{"formula": "amorphous Si3N4 surface with 4.3 F atoms and 4.3 NH groups per nm²", "case": "reaction Ru(PhEt)(Et-chd) → Ru(PhEt)* + Et-chd (Ru(PhEt)(Et-chd) = (1-ethyl-1,4-cyclohexadiene)(ethylbenzene)ruthenium), 1.16 nm² cell, gas at 10 Pa", "xc": "transition-state theory on HSE06-D3(BJ)//r2SCAN+rVV10", "remark": "r2SCAN+rVV10 missed its lab check on sticking probabilities; a higher saddle may lie on the way; a lower path may exist; an approximate top, which may be no true saddle; crowded by its periodic images; its edge-sharing tetrahedra may be unusually reactive; one patch of a glass that a learned potential made; the slab has a lower form", "log10 of net reaction events per site per second at 150 °C, disregarding competing reactions": -12.9, "log10 of net reaction events per site per second at 250 °C, disregarding competing reactions": -10.5, "log10 of net reaction events per site per second at 350 °C, disregarding competing reactions": -8.9, "log10 of net reaction events per site per second at 450 °C, disregarding competing reactions": -7.8}
{"formula": "non-crystalline SiO2 with 4.1 surface OH groups per square nanometer", "case": "reaction O-H* + Ru(tmm)(CO)3 → O-Ru(CO)3(tmm·H)* (Ru(tmm)(CO)3 = tricarbonyl(trimethylenemethane)ruthenium) at a full inhibitor layer of (dimethylamino)dimethyl(3,3,3-trifluoropropyl)silane (bound by SiMe2(C2H4CF3)(NMe2) + H* → SiC5H10F3* + C2H7N; 2.1 per nm²), less one molecule per cell,, 1.45 nm² cell", "xc": "rev-vdW-DF2//r2SCAN+rVV10", "remark": "not checked against measurements; one patch of a glass that a learned potential made; the slab has a lower form", "saddle-point energy relative to the isolated reactants [eV]": 0.74, "activation barrier from the adsorbed state [eV]": 1.34, "ETS(inhibited) − ETS(uninhibited), each at its best site [eV]": 0.50, "reaction energy with the products still adsorbed, referenced to the separated reactants [eV]": -0.44}
{"formula": "amorphous HfO2 with 6.7 OH per nm²", "case": "reaction HfCl4 → HfCl3* + Cl* at a full inhibitor layer of butyltrihydroxysilane (bound by Si(nBu)(OH)3 + OH* → SiC4H11O3* + H2O; 4.2 per nm²), less one molecule per cell,, 1.19 nm² cell", "xc": "HSE06-D3(BJ)//r2SCAN+rVV10", "remark": "not checked against measurements; one patch of a glass that a learned potential made; the inhibitors move aside, over an unknown barrier; the reference layer relaxed to a lower form; the top may be a constrained point on the way into the layer", "saddle-point energy relative to the isolated reactants [eV]": -1.03, "ETS(inhibited) − ETS(uninhibited), each at its best site [eV]": 1.34}
{"formula": "pristine TiN(100)", "case": "tricarbonyl(cycloheptatriene)molybdenum adsorbed on a full inhibitor layer of pyridine (bound by pyridine → C5H4N* + ½ H2; 4.5 per nm²), 1.78 nm² cell, gas at 10 Pa", "xc": "transition-state theory on r2SCAN+rVV10", "remark": "not checked against measurements; its electronic state is in doubt; with estimated vibrations", "log10(θ) at adsorption-desorption equilibrium for the intact molecule, 250 °C, reactions ignored": -9.0}